Calculations on the reaction O(g) → O(surface) on originally adsorbate-free Ge(100) with buckled dimer rows in p(2×2) order, with 9.4 O nm⁻² added by adsorption (1.28 nm² cell) with r²SCAN+rVV10 (remark: this method missed its lab check on metals; a rebuilt layer, which a real surface needn't reach) yield a mean ΔE_rxn from zero up to this coverage of -5.64 eV.

With RPBE//r²SCAN+rVV10, we obtain for the reaction 1/2 H2(g) → H(surface) on clean Al(100) surface after uptake of 9.4 H atoms/nm² (1.27 nm² cell) (remark: r2SCAN+rVV10 missed its lab check) a mean ΔE_rxn from zero up to this coverage of 0.14 eV and an average reaction energy from 6.3 per nm² to this coverage of 0.12 eV.

Calculations on the reaction OH(surface) + HCl(g) → Cl(surface) + H2O(g) on amorphous HfO2 with 6.7 OH per nm², after replacing 1.7 OH per nm² by Cl (1.20 nm² cell) with HSE06//r²SCAN+rVV10 (remark: not checked against measurements; a rebuilt layer, which a real surface needn't reach; one patch of a glass that a learned potential made) yield a mean ΔE_rxn from zero up to this coverage of -0.51 eV and an average reaction energy from 0.8 per nm² to this coverage of -0.31 eV.

With RPBE//r²SCAN+rVV10, we obtain for the reaction H(g) → H(surface) on Si(111), with one H on each top Si atom, after adsorbing 1.7 H per nm² (1.15 nm² cell) (remark: r2SCAN+rVV10 missed its lab check on metals; a rebuilt layer, which a real surface needn't reach) a mean ΔE_rxn from zero up to this coverage of -1.95 eV.

Calculations on the reaction HF(g) → HF(surface, split or whole) on hydroxylated (111) surface of MgO bearing 13.1 bridging OH groups per nm², following uptake of 8.7 HF molecules per nm² (0.92 nm² cell) with rev-vdW-DF2//r²SCAN+rVV10 (remark: not checked against measurements; a rebuilt layer, which a real surface needn't reach) yield a mean ΔE_rxn from zero up to this coverage of -1.43 eV and an average reaction energy from 6.6 per nm² to this coverage of -1.45 eV.

With RPBE//r²SCAN+rVV10, we obtain for the reaction H(g) → H(surface) on initially bare W(110), after adsorbing 4.7 H per nm² (0.85 nm² cell) (remark: r2SCAN+rVV10 missed its lab check) a mean ΔE_rxn from zero up to this coverage of -2.90 eV.

Calculations on the reaction 1/2 Br2(g) → Br(surface) on clean Cu(100) surface after uptake of 3.9 Br atoms/nm² (1.01 nm² cell) with rev-vdW-DF2//r²SCAN+rVV10 (remark: r2SCAN+rVV10 missed its lab check) yield a mean ΔE_rxn from zero up to this coverage of -2.02 eV and an average reaction energy from 1.0 per nm² to this coverage of -2.03 eV.

Calculations on the reaction HF(g) → F(surface) + 1/2 H2(g) on F-covered AlN(10-10) at a coverage of 8.6 F atoms/nm², starting from the clean surface (0.93 nm² cell) with rev-vdW-DF2//r²SCAN+rVV10 (remark: not checked against measurements; a rebuilt layer, which a real surface needn't reach) yield a mean ΔE_rxn from zero up to this coverage of -1.41 eV.

Calculations on the reaction OH(surface) + HF(g) → F(surface) + H2O(g) on 4H-SiC(0001) with 3.1 F atoms/nm² in place of OH in an initial monolayer of one OH per surface Si (0.98 nm² cell) with rev-vdW-DF2//r²SCAN+rVV10 (remark: r2SCAN+rVV10 missed its lab check on metals; on the hexagonally stacked one of this polytype's two terraces; the starting surface has a lower form) yield a mean ΔE_rxn from zero up to this coverage of -0.20 eV and an average reaction energy from 1.0 per nm² to this coverage of -0.24 eV.

Calculations on the reaction O(g) → O(surface) on Si0.5Ge0.5(100)-(2×1), with one H on each dimer atom, after adsorbing 0.8 O per nm² (1.23 nm² cell) with rev-vdW-DF2//r²SCAN+rVV10 (remark: r2SCAN+rVV10 missed its lab check on metals; a rebuilt layer, which a real surface needn't reach; one random arrangement of the alloy) yield a mean ΔE_rxn from zero up to this coverage of -6.53 eV.

Calculations on the reaction Br(g) → Br(surface) on clean Ru(0001) surface after uptake of 5.3 Br atoms/nm² (0.76 nm² cell) with r²SCAN+rVV10 (remark: this method missed its lab check) yield a mean ΔE_rxn from zero up to this coverage of -3.97 eV.

Calculations on the reaction OH(surface) + HF(g) → F(surface) + H2O(g) on rearranged OH-bearing amorphous Al2O3 slab with 5.4 F atoms per nm² in place of OH (1.11 nm² cell) with HSE06//r²SCAN+rVV10 (remark: not checked against measurements; a rebuilt layer, which a real surface needn't reach; one patch of a glass that a learned potential made) yield a mean ΔE_rxn from zero up to this coverage of -0.45 eV and an average reaction energy from 3.6 per nm² to this coverage of -0.26 eV.

With HSE06//r²SCAN+rVV10, we obtain for the reaction HCl(g) → HCl(surface, split or whole) on a-SiO2 (free OH termination) + 5.5 HCl(ads)/nm² in a rearranged geometry (1.45 nm² cell) (remark: not checked against measurements; a rebuilt layer, which a real surface needn't reach; its edge-sharing tetrahedra may be unusually reactive; one patch of a glass that a learned potential made) a mean ΔE_rxn from zero up to this coverage of -0.61 eV and an average reaction energy from 4.1 per nm² to this coverage of -0.23 eV.

Calculations on the reaction F(g) → F(surface) on initially bare Ir(111), after adsorbing 7.9 F per nm² (0.76 nm² cell) with RPBE//r²SCAN+rVV10 (remark: r2SCAN+rVV10 missed its lab check) yield a mean ΔE_rxn from zero up to this coverage of -3.07 eV.

Calculations on the reaction HCl(g) → HCl(surface, split or whole) on initially bare amorphous InGaZnO4, after adsorbing 12.0 HCl per nm² (1.16 nm² cell) with r²SCAN+rVV10 (remark: not checked against measurements; a rebuilt layer, which a real surface needn't reach; one patch of a glass that a learned potential made) yield a mean ΔE_rxn from zero up to this coverage of -1.51 eV and an average reaction energy from 7.7 per nm² to this coverage of -1.07 eV.

Calculations on the reaction Cl(g) → Cl(surface) on initially bare Ag(100), after adsorbing 0.8 Cl per nm² (1.33 nm² cell) with r²SCAN+rVV10 (remark: this method missed its lab check) yield a mean ΔE_rxn from zero up to this coverage of -3.48 eV.

Calculations on the reaction H2O(g) → O(surface) + H2(g) on O-covered RuAl(110) at a coverage of 4.0 O atoms/nm², starting from the clean surface (1.00 nm² cell) with RPBE//r²SCAN+rVV10 (remark: r2SCAN+rVV10 missed its lab check; r2SCAN+rVV10's magnetism here may be an artefact; this coverage is unstable against its neighbours, or a lower structure was missed) yield a mean ΔE_rxn from zero up to this coverage of -0.25 eV.

With r²SCAN+rVV10, we obtain for the reaction O(surface) + 2 HF(g) → 2 F(surface) + H2O(g) on originally unterminated anatase TiO2(101) in which 1.7 oxygen atoms per nm² have each been exchanged for 2 fluorine (1.16 nm² cell) (remark: not checked against measurements) a mean ΔE_rxn from zero up to this coverage of -1.56 eV and an average reaction energy from 0.9 per nm² to this coverage of -1.57 eV.

Calculations on the reaction HCl(g) → Cl(surface) + 1/2 H2(g) on Cl-covered TiN(100) at a coverage of 8.4 Cl atoms/nm², starting from the clean surface (0.71 nm² cell) with rev-vdW-DF2//r²SCAN+rVV10 (remark: not checked against measurements) yield a mean ΔE_rxn from zero up to this coverage of -1.19 eV.

Calculations on the reaction HCl(g) → Cl(surface) + 1/2 H2(g) on initially bare Pd(110), after adsorbing 2.3 Cl per nm² (0.86 nm² cell) with rev-vdW-DF2//r²SCAN+rVV10 (remark: r2SCAN+rVV10 missed its lab check; its electronic state is in doubt; r2SCAN+rVV10's magnetism here may be an artefact) yield a mean ΔE_rxn from zero up to this coverage of -1.08 eV.

With RPBE//r²SCAN+rVV10, we obtain for the reaction HBr(g) → HBr(surface, split or whole) on (10-10)-oriented wurtzite ZnO with 4.5 HBr/nm² adsorbed on a previously adsorbate-free surface (1.34 nm² cell) (remark: not checked against measurements) a mean ΔE_rxn from zero up to this coverage of -1.81 eV and an average reaction energy from 3.0 per nm² to this coverage of -1.61 eV.

With rev-vdW-DF2//r²SCAN+rVV10, we obtain for the reaction H(g) → H(surface) on H-covered InP(110) at a coverage of 10.9 H atoms/nm², starting from the clean surface (1.47 nm² cell) (remark: r2SCAN+rVV10 missed its lab check on metals; a rebuilt layer, which a real surface needn't reach) a mean ΔE_rxn from zero up to this coverage of -2.46 eV.

With r²SCAN+rVV10, we obtain for the reaction HCl(g) → HCl(surface, split or whole) on initially bare bixbyite In2O3(111), after adsorbing 3.4 HCl per nm² (1.78 nm² cell) (remark: not checked against measurements) a mean ΔE_rxn from zero up to this coverage of -2.10 eV and an average reaction energy from 1.7 per nm² to this coverage of -1.53 eV.

Calculations on the reaction NH2(surface) + 1/2 F2(g) → F(surface) + 1/2 N2(g) + H2(g) on β-Si3N4(0001) with 6.0 NH2 and 6.0 NH per nm², after replacing 6.0 NH2 per nm² by F (1.50 nm² cell) with HSE06//r²SCAN+rVV10 (remark: not checked against measurements) yield a mean ΔE_rxn from zero up to this coverage of -2.82 eV.

With HSE06//r²SCAN+rVV10, we obtain for the reaction HCl(g) → Cl(surface) + 1/2 H2(g) on MoS2 nanosheet one layer thick, carrying 8.6 Cl adatoms per square nanometre (1.40 nm² cell) (remark: not checked against measurements; a rebuilt layer, which a real surface needn't reach) a mean ΔE_rxn from zero up to this coverage of 1.35 eV.

With rev-vdW-DF2//r²SCAN+rVV10, we obtain for the reaction OH(surface) + HCl(g) → Cl(surface) + H2O(g) on hydroxylated (010) face of beta-Ga2O3, originally bearing 5.8 terminal and 5.8 bridging OH per square nanometer, of which 11.6 per square nanometer are replaced by chlorine (1.37 nm² cell) (remark: not checked against measurements; a rebuilt layer, which a real surface needn't reach) a mean ΔE_rxn from zero up to this coverage of -0.03 eV and an average reaction energy from 8.7 per nm² to this coverage of 0.30 eV.

Calculations on the reaction HF(g) → F(surface) + 1/2 H2(g) on clean Mo(110) surface after uptake of 14.3 F atoms/nm² (0.84 nm² cell) with RPBE//r²SCAN+rVV10 (remark: r2SCAN+rVV10 missed its lab check) yield a mean ΔE_rxn from zero up to this coverage of -0.83 eV.

With HSE06//r²SCAN+rVV10, we obtain for the reaction O(surface) + 2 HF(g) → 2 F(surface) + H2O(g) on initially unmodified, bare monoclinic ZrO2(-111) in which 5.3 O per square nanometre have each given way to 2 F (1.33 nm² cell) (remark: not checked against measurements) a mean ΔE_rxn from zero up to this coverage of -1.79 eV and an average reaction energy from 3.0 per nm² to this coverage of -1.44 eV.

Calculations on the reaction Br(g) → Br(surface) on clean Pt(111) surface after uptake of 11.2 Br atoms/nm² (0.80 nm² cell) with rev-vdW-DF2//r²SCAN+rVV10 (remark: r2SCAN+rVV10 missed its lab check; a rebuilt layer, which a real surface needn't reach; r2SCAN+rVV10's magnetism here may be an artefact) yield a mean ΔE_rxn from zero up to this coverage of -2.27 eV.

With RPBE//r²SCAN+rVV10, we obtain for the reaction O(g) → O(surface) on bare 2×1-reconstructed diamond(100), dimers symmetric, following oxygen adsorption to 15.8 × 10¹⁴ cm⁻² (1.01 nm² cell) (remark: r2SCAN+rVV10 missed its lab check on metals; a rebuilt layer, which a real surface needn't reach; r2SCAN+rVV10's magnetism here may be an artefact) a mean ΔE_rxn from zero up to this coverage of -5.42 eV.